Simulation summary

| Formula | Space group | Method | Formation energy from the elements [eV per atom] |
|---|---|---|---|
| Cr5Te8 | P-3m1 | r²SCAN | -0.43 |